Within HSE06, Hf on Ga's site next to a vacancy of Ga in β-Ga2O3 (space group C2/m) (on the Ga site with 4 O neighbours at a mean 1.84 Å and the Ga site with 4 O neighbours at a mean 1.84 Å, net spin 2 μB at charge 0 and 1 μB at charge -1) (remark: it has rearranged away from the named sites; one charge is never the lowest (negative U); the carrier changes its orbital on the way; from an extrapolated curve; such barriers missed their lab check, and real ones can be far lower) is found to have a classical electron-capture energy barrier from the crossing of the configuration-coordinate curves, initial charge 0 of 0.18 eV.
A Fe–vacancy defect pair (Fe_Ga–V_Ga) in wurtzite gallium(III) nitride (spin magnetic moments of 2 and 3 μB in charge states 0 and -1, respectively) was studied in r2SCAN (remark: the spin is unsure; may be a broken-symmetry spin state; from an extrapolated curve; such barriers missed their lab check, and real ones can be far lower), where its classical electron-capture energy barrier from the crossing of the configuration-coordinate curves, initial charge 0 equals 1.00 eV.
Within HSE06, Co at the Ti position (Co_Ti) in anatase titania (overall spin moment 1 μB when the defect charge is 0, 2 μB when it is -1, metastable arrangement when it is -1) (remark: the same atoms are lower as another defect; a lower electronic state was found; such barriers missed their lab check, and real ones can be far lower) is found to have a classical electron-capture energy barrier from the crossing of the configuration-coordinate curves, initial charge 0 of 0.50 eV and a nonradiative electron capture barrier in the Marcus approximation, charge state 0 before capture of 0.41 eV.
Within HISS, an Al–F defect pair (Al_Si–F_i) in 4H-silicon carbide (h configuration on the Si sublattice, M(q = -1) = 1 μ_B, M(q = -2) = 0 μ_B) (remark: one charge is never the lowest (negative U); the pair isn't bound at some charges; such barriers missed their lab check, and real ones can be far lower) is found to have a classical electron-capture energy barrier from the crossing of the configuration-coordinate curves, initial charge -1 of 0.14 eV, a nonradiative electron capture barrier in the Marcus approximation, charge state -1 before capture of 0.31 eV and a Marcus activation energy for hole capture by the defect in charge state -2 of 0.03 eV.
Sb at the Zr position (Sb_Zr) in m-zirconium dioxide (spin magnetic moments of 1 and 0 μB in charge states 0 and -1, respectively) was studied in r2SCAN (remark: one charge is never the lowest (negative U); such barriers missed their lab check, and real ones can be far lower), where its classical electron-capture energy barrier from the crossing of the configuration-coordinate curves, initial charge 0 equals 0.24 eV and its nonradiative electron capture barrier in the Marcus approximation, charge state 0 before capture equals 0.21 eV.
Ca at the In position (Ca_In) in bixbyite indium(III) oxide (space group Ia-3) (In site surrounded by 6 O atoms averaging 2.18 Å away, m_tot(q = +1) = 2 μB, m_tot(q = 0) = 1 μB) was studied in DD-r2SCAN (remark: the same atoms are lower as another defect; the host also self-traps holes; from an extrapolated curve; such barriers missed their lab check, and real ones can be far lower), where its classical barrier to hole trapping by the defect in charge state 0, from configuration-coordinate curves equals 0.00 eV and its Marcus activation energy for hole capture by the defect in charge state 0 equals 0.02 eV.
C on O's site next to La on Hf's site in monoclinic HfO2 (space group P21/c) (on the O site with 3 Hf neighbours at a mean 2.08 Å, net spin 1 μB at charge +2 and 2 μB at charge +1, in a metastable form at charge +1) was studied in r2SCAN (remark: it has rearranged away from the named sites; one charge is never the lowest (negative U); a lower electronic state was found; from an extrapolated curve; such barriers missed their lab check, and real ones can be far lower), where its classical electron-capture energy barrier from the crossing of the configuration-coordinate curves, initial charge +2 equals 0.05 eV.